Computed values

We ran r2SCAN meta-GGA on olivine-type NaEuGeO4 (at 600 K) and found that its lattice contribution to the thermal conductivity parallel to a is 1.7 W/m·K, its b-axis lattice thermal conductivity is 2.2 W/m·K and its κ_lat (c axis) is 1.9 W/m·K.